First-principles data

Calculations on a Wulff-shaped particle of tetragonal (P42/nmc) Hf0.5Zr0.5O2 (with water at a chemical potential of -1.5 eV from a free molecule's energy at 0 K, from bulk and surface energies alone) with one-shot HSE06 on r2SCAN+rVV10 orbitals and geometries (remark: the same calculation in r2SCAN+rVV10 missed its lab check; rough under about 2 nm) yield an equivalent sphere diameter below which it is more stable than the monoclinic (P21/c) phase (at that phase's density) of 0.77 nm.
Calculations on a Wulff-shaped particle of non-polar orthorhombic (Pbcn) HfO2 (with water at a chemical potential of -1.0 eV from a free molecule's energy at 0 K, from bulk and surface energies alone) with one-shot HSE06 on r2SCAN+rVV10 orbitals and geometries (remark: the same calculation in r2SCAN+rVV10 missed its lab check; rough under about 2 nm) yield an equivalent sphere diameter below which it is more stable than the monoclinic (P21/c) phase (at that phase's density) of 1.0 nm.